DFT results

Task: estimate the WC result for the (111) face of simple cubic germanium (6.2 Å thick layer).
Answer: density of states within about 0.2 eV of the Fermi level 0.774 states/eV per atom

Task: estimate the PET-OMat-S+D3(BJ) (machine-learned potential) result for the point defect Ge$_\text{In}$ in ordered In$_{0.5}$Al$_{0.5}$N (space group Pmc2$_1$) ((001) biaxial strain ε$_∥$ = +0.8% (ordered-cell indexing), 1 of 8 sublattice sites).
Answer: substitution energy 0.2 eV

Q: What does PBEsol give for ordered Ge$_{0.5}$Si$_{2.5}$N$_4$ (space group Pm)?
A: The lattice constant a is 7.698 Å, the lattice constant b is 2.946 Å and the lattice constant c is 7.733 Å.

Task: estimate the PBE0@PBE result for the (0001) face of hexagonal trilithium antimonide (space group P6$_3$/mmc) (4.2 Å thick layer).
Answer: calculated band gap 2.4 eV
Experimentally, Li3Sb (hexagonal, P63/mmc) has a band gap of 1.0 eV (n-type photocathode).

Task: estimate the LDA result for a sheet of WSeTe (space group P$\bar{3}$m1) (3-layer) (remark: doubtful).
Answer: electron affinity 4.5 eV

Task: estimate the PET-OMat-S (machine-learned potential) result for the Sr-Ga-Al compound SrGa$_2$Al$_2$ (space group C2/m).
Answer: bulk modulus 51 GPa

Q: What does PBEsol give for the (110) surface of TiO2(B) (space group C2/m) (10.7 Å film)?
A: The electron affinity is 4.5 eV.
In experiments on TiO2 (phase not stated), the electron affinity is 4.8 eV (single crystal, (110) face, derived from measured work function minus bulk Fermi level depth, UPS and conductivity).

Q: What does r2SCAN+D3(BJ) give for Ti substituting for Bi (site 1 of 3) in Bi3SbSe3Te3 (space group P1) (1 in 9)?
A: The lattice constant a is 4.216 Å, the lattice constant b is 7.291 Å, the lattice constant c is 10.38 Å, the mean distance from the doped site to its 6 nearest neighbours is 2.784 Å and the change in volume per atom is -1.802 %.

Task: estimate the r2SCAN+rVV10 result for the point defect I$_\text{Se}$ in Pb$_3$S$_2$Se (space group I4/mmm) (1 in every 5 substituted).
Answer: substitution energy 0.8 eV

Q: What does PBE give for the (001) surface of W2MoSi6 (space group C222) (6.6 Å film)?
A: The work function is 4.2 eV.

Task: estimate the r²SCAN result for the (010) face of tungsten chromium silicide (WCrSi$_4$) (space group C2/m) (9.4 Å thick layer) (remark: doubtful).
Answer: density of states within about 0.2 eV of the Fermi level 0.590 states/eV per atom

Task: estimate the PBE result for the (11$\bar{2}$0) face of Al$_3$PAs$_2$ (space group P3m1) (6.0 Å thick layer).
Answer: electron affinity 5.1 eV